Computed values

Task: estimate the DFT-PBE result for Cs2AgInBr3Cl3 (Fmm2) (remark: doubtful: it includes the strain energy of another functional's geometry).
Answer: energy of mixing from Cs2AgInCl6 and Cs2AgInBr6 in the Fm-3m structure 4.927 meV/atom